Calculated properties

Formula & Space group & System & Functional & Remark & Result \\
\hline
AgCuZrMg & F-43m & - & EAM (force field) & - & speed of sound (longitudinal, polycrystalline) 4.577 km/s; aggregate shear-wave velocity V$_S$ 2.084 km/s; elastic-constant Debye temperature T$_D$ 266.1 K \\
CsHSe & R3m & - & r²SCAN & - & B$_0$ 10 GPa \\
Cd$_4$S$_2$SeTe & I-42m & - & r²SCAN & - & mean atomic volume 28.5 Å³/atom \\
ScCo2CSi & Fmm2 & - & HSE06 & - & calculated E$_{gap}$ 0.00 eV \\
CdCa$_2$SeO$_6$ & R-3 & - & GGA-PBEsol & doubtful & hole effective mass (harmonic mean over directions) 2.484 m0 \\
MgCd2ZnS2O2 & Pm & - & PBE0-1/3 & - & aggregate shear-wave velocity V$_S$ 2.226 km/s; elastic-constant Debye temperature T$_D$ 285.9 K \\
WV$_4$Ti & F-43m & -1% equibiaxial strain in (001) & SevenNet-l3i5 (machine-learned potential) & - & min. optical phonon freq. at Γ (imag. as negative) 108.0 cm⁻¹ \\
RhAgRbKF$_6$ & F-43m & - & r2SCAN+D3(BJ) & doubtful & hole effective mass (harmonic mean over directions) 5.661 m0 \\